formula & symmetry & method & formation energy per atom [eV/atom] \\
\hline
intermetallic TaVMo$_2$ & Cmmm, orthorhombic & PBEsol & -0.09 \\